Calculations on NiU3O10 in No. 2 with r²SCAN+U yield a hole eff. mass (11° from a) of 3.9 m_0, a m_h* (28° from b*) of 11 m_0 and a hole effective mass m_h* at 11° from the (001) normal of 19 m_0.
With r²SCAN+U, we obtain for NaCu2NiCl6 in No. 2 a nearest-neighbour bond length d(Cu–Cl) of 2.34 Å, a nearest-neighbour bond length d(Ni–Cl) of 2.38 Å and a nearest-neighbour bond length d(Na–Cl) of 2.80 Å.
With r²SCAN, we obtain for Sr2ZnAl in Amm2 a plasma energy of 3.28 eV, a root-mean-square Fermi velocity of 4.29 ×10⁵ m/s, a ρ_0λ product of 21.1 ×10⁻¹⁶ Ω m², a lowest plasma frequency ω_p of 2.18 eV, an ω_p,max of 4.06 eV and a product of resistivity and electron mean free path along the most favourable axis of 14.2 ×10⁻¹⁶ Ω m².
With r²SCAN, we obtain for Hf3Ru4Ga in No. 166 (remark: metallic, and in good metals electrons carry most of the heat) a K/μ of 2.20, a compressional wave velocity of 5.10 km s⁻¹, a shear-wave speed c_s of 2.71 km s⁻¹, an average sound velocity of 3.03 km s⁻¹, a T_D of 358 K and a glass limit of κ_lat of 0.92 W m-1 K-1.
With r²SCAN+U, we obtain for ZnFeF5·2H2O in Imma an elastic tensor component C44 of 37.4 GPa, an elastic tensor component C55 of 28.6 GPa and an elastic tensor component C66 of 34.2 GPa.
Calculations on RbTlGa2I4 in No. 10 with r²SCAN+rVV10 yield a nearest-neighbour bond length d(Ga–I) of 3.28 Å, a nearest-neighbour bond length d(Tl–I) of 3.51 Å and a nearest-neighbour bond length d(Rb–I) of 3.55 Å.
With r²SCAN, we obtain for La2CuZnAl6 in No. 99 a bulk modulus B of 82 GPa.
Calculations on CrPSe3 in No. 11 with r²SCAN+rVV10 yield an elastic tensor component C11 of 101 GPa, an elastic tensor component C12 of 43.7 GPa, an elastic tensor component C13 of 8.8 GPa, an elastic tensor component C22 of 113 GPa, an elastic tensor component C23 of 8.6 GPa and an elastic tensor component C33 of 34.9 GPa.
With r²SCAN+rVV10, we obtain for AgTa2S4 in No. 156 a wavelength at the reflectance minimum of 610 nm and a reflectance R(λ_dip) of 26 %.
With r²SCAN+rVV10 shifted to the HSE06 gap, we obtain for C10H14Cl4 in No. 4 a zero-frequency electronic refractive index of 1.68, a clamped-ion dielectric permittivity ε(∞) of 2.84, a refractive index at 589 nm of 1.70, an optical birefringence (λ → ∞) of 0.117, a birefringence at 589 nm of 0.126 and a reciprocal dispersive power of 49.
Calculations on 193Ir Mössbauer spectroscopy of YTi4Ir5 in No. 123 with r²SCAN yield an average Mössbauer isomer shift (IS) referenced to iridium metal of 1.26 mm/s.
Calculations on Mn15CrO32 in No. 12 with r²SCAN+U shifted to the HSE06 gap yield a zero-frequency electronic refractive index of 2.40, a clamped-ion dielectric permittivity ε(∞) of 5.78, a refractive index at 589 nm of 2.55, an optical birefringence (λ → ∞) of 0.014, a birefringence at 589 nm of 0.022 and a photon energy at which the direct absorption coefficient reaches 1 μm⁻¹ of 2.68 eV.
With r²SCAN, we obtain for CsW2O2F9 in No. 13 a F 2p electron count per atom (filled states) of 5.5 and an occupied F 2p band centre relative to the VBM of -2.09 eV.
Calculations on BaYbCo4O7 in No. 9 with r²SCAN+U yield a valence band effective density of states N_v at 300 K of 3.4e+20 cm^-3, an energy offset ΔE to the next same-spin valence band of 0.05 eV and a depth of the opposite-spin valence-band top below the VBM of 0.04 eV.
With HSE06, we obtain for Cu3GeO2(PO4)2 in No. 11 a max. abs. magnetic moment per Cu atom (within atomic spheres) of 0.79 μB.
With r²SCAN+U, we obtain for Ba3U2VO9 in No. 164 a mean Ba Bader volume of 23.5 Å³, a mean U Bader volume of 14.8 Å³, a mean V Bader volume of 9.5 Å³ and a mean O Bader volume of 14.0 Å³.
With r²SCAN+rVV10, we obtain for Hg2MnTi2S6 in No. 12 an abs(m_spin) on Mn (SOC) of 2.90 μB and a net spin moment μ_S from a spin-orbit calculation of 2.78 μB per formula unit.
With r²SCAN, we obtain for Zr3MnB7 in No. 63 a computed band gap E_g of 0.00 eV.
With r²SCAN, we obtain for Pt3AgAu2 in No. 164 a cell volume per atom of 16.2 Å^3/atom.
Calculations on ScGaO3 in No. 62 with r²SCAN yield a m_h* along b of 0.98 m_0, a hole effective mass along a of 6.0 m_0 and a hole effective mass along the c axis of 18 m_0.
Calculations on SrCrHO2 in No. 123 with r²SCAN yield a Cr 3d electron count per atom (filled states) of 4.4, an occupied Cr 3d band centre relative to the VBM of -2.65 eV, an O 2p electron count per atom (filled states) of 5.2, an occupied O 2p band centre relative to the VBM of -3.58 eV, a H 1s electron count per atom (filled states) of 1.3 and an occupied H 1s band centre relative to the VBM of -5.07 eV.
Calculations on BaGa2Ge2O8 in No. 15 with r²SCAN yield a hole effective mass at 16° from [10−1] of 14 m_0 and a hole effective mass at 9° from [101] of 40 m_0.
Calculations on RuIr5 in Cmmm with r²SCAN yield an unscreened plasma energy of the conduction electrons of 9.35 eV, a smallest eigenvalue of the unscreened plasma frequency tensor of 8.70 eV, a position of the lowest plasmon resonance of 20.12 eV, a plasmonic FOM (−Re ε/Im ε) at 633 nm of 0.59, a solar absorptance of an opaque sample of 20 % and a visible transmittance T_vis at a film thickness of 10 nm of 9 %.
With r²SCAN shifted to the HSE06 gap, we obtain for RbKMg2H6 in P4/mmm a zero-frequency electronic refractive index of 1.80, a clamped-ion dielectric permittivity ε(∞) of 3.24, a refractive index at 589 nm of 1.84, an optical birefringence (λ → ∞) of 0.000, a birefringence at 589 nm of 0.000 and a reciprocal dispersive power of 25.